First-principles data

Pt2NiGa [P4/mmm, No. 123] by MACE-MPA-0 (machine-learned potential) => elastic constant C44 87.49 GPa, Poisson's ratio (Hill average) 0.336, longitudinal speed of sound in a polycrystal 4.391 km/s, transverse speed of sound in a polycrystal 2.182 km/s, elastic Debye temperature 302.1 K
Al2GeTe [I-42d, No. 122] by PET-MAD-S 1.6 (machine-learned potential) => elastic constant C44 42.36 GPa, Poisson's ratio (Hill average) 0.264, longitudinal speed of sound in a polycrystal 4.991 km/s, transverse speed of sound in a polycrystal 2.827 km/s, elastic Debye temperature 313.9 K
YZrZn2 [Fm-3m, No. 225] by HISS => elastic constant C44 70.81 GPa, Poisson's ratio (Hill average) 0.254, longitudinal speed of sound in a polycrystal 4.945 km/s, transverse speed of sound in a polycrystal 2.839 km/s, elastic Debye temperature 342.9 K
Ta4GaZnC2 [P-6m2, No. 187] by PET-OMat-S (machine-learned potential) => elastic constant C44 107.9 GPa, Poisson's ratio (Hill average) 0.263, longitudinal speed of sound in a polycrystal 4.872 km/s, transverse speed of sound in a polycrystal 2.761 km/s, elastic Debye temperature 374.7 K
NaGaH4 [F-43m, No. 216] by HISS => elastic constant C44 2.12 GPa, Poisson's ratio (Hill average) 0.398, longitudinal speed of sound in a polycrystal 2.958 km/s, transverse speed of sound in a polycrystal 1.220 km/s, elastic Debye temperature 172.1 K
IrRhZnAl [F-43m, No. 216] by DFT (PBEsol) => elastic constant C44 127.4 GPa, Poisson's ratio (Hill average) 0.289, longitudinal speed of sound in a polycrystal 5.547 km/s, transverse speed of sound in a polycrystal 3.020 km/s, elastic Debye temperature 424.1 K
Ti2SiO [R3m, No. 160] by MACE-MPA-0 (machine-learned potential) (remark: doubtful: it relaxed to a cell whose proportions differ from the given one's by over 8%) => elastic constant C44 51.08 GPa, Poisson's ratio (Hill average) 0.365, longitudinal speed of sound in a polycrystal 7.321 km/s, transverse speed of sound in a polycrystal 3.378 km/s, elastic Debye temperature 490.9 K
LiTaIrIn [F-43m, No. 216] by DFT (PBEsol) => elastic constant C44 113.5 GPa, Poisson's ratio (Hill average) 0.300, longitudinal speed of sound in a polycrystal 4.666 km/s, transverse speed of sound in a polycrystal 2.492 km/s, elastic Debye temperature 332.5 K
InCuSn [F-43m, No. 216] by HSEsol => elastic constant C44 25.74 GPa, Poisson's ratio (Hill average) 0.334, longitudinal speed of sound in a polycrystal 3.728 km/s, transverse speed of sound in a polycrystal 1.864 km/s, elastic Debye temperature 225.8 K
MoAu3 [R-3m] by MACE-MPA-0 (machine-learned potential) => elastic constant C44 25.05 GPa, Poisson's ratio (Hill average) 0.426, longitudinal speed of sound in a polycrystal 3.309 km/s, transverse speed of sound in a polycrystal 1.189 km/s, elastic Debye temperature 155.5 K
Zn2OS [I-42d, No. 122] by MACE-MPA-0+D3(BJ) (machine-learned potential) => elastic constant C44 52.34 GPa, highest zone-centre vibration of the computed cell 424.9 cm⁻¹, Poisson's ratio (Hill average) 0.346, longitudinal speed of sound in a polycrystal 5.309 km/s, transverse speed of sound in a polycrystal 2.579 km/s, elastic Debye temperature 347.7 K
YPdGa6 [P4/mmm, No. 123] by DFT (r2SCAN) => elastic constant C44 19.54 GPa, Poisson's ratio (Hill average) 0.431, longitudinal speed of sound in a polycrystal 3.907 km/s, transverse speed of sound in a polycrystal 1.364 km/s, elastic Debye temperature 175.2 K
Cd5HgS4Te2 [P3m1, No. 156] by DFT (PBEsol) => elastic constant C44 12.39 GPa, Poisson's ratio (Hill average) 0.369, longitudinal speed of sound in a polycrystal 3.537 km/s, transverse speed of sound in a polycrystal 1.612 km/s, elastic Debye temperature 178.7 K
ZrCoAl5 [P4/mmm, No. 123] by MACE-MPA-0 (machine-learned potential) => elastic constant C44 96.29 GPa, Poisson's ratio (Hill average) 0.225, longitudinal speed of sound in a polycrystal 7.627 km/s, transverse speed of sound in a polycrystal 4.544 km/s, elastic Debye temperature 594.3 K
TaSiBi [P4/nmm] by PET-OMAD-S (machine-learned potential) => elastic constant C44 97.07 GPa, Poisson's ratio (Hill average) 0.253, longitudinal speed of sound in a polycrystal 4.233 km/s, transverse speed of sound in a polycrystal 2.435 km/s, elastic Debye temperature 300.6 K
MgHgO2 [R-3m] by PBEsol+D3(BJ) => elastic constant C44 -0.07 GPa